DFT (r2SCAN) run on Ti2Ga2N (0001) surface (P-3m1) (remark: on (0001), next to Ga) finished: DFT-r2SCAN reaction barrier for H2 dissociation starting from the free molecule and clean surface = 0.5 eV, H2 dissociation TS energy (r2SCAN) = 0.50 eV, energy of dissociatively adsorbed H2 with adjacent fragments, using the r²SCAN functional = -0.71 eV
the study of a molecule's splitting in DFT (r2SCAN, on a path from the gas that only a learned potential relaxed) run on Re2OsGeAs6 (112) surface (I4/mmm) (remark: on (112)) finished: DFT-r2SCAN reaction barrier for H2 dissociation starting from the free molecule and clean surface = 0 eV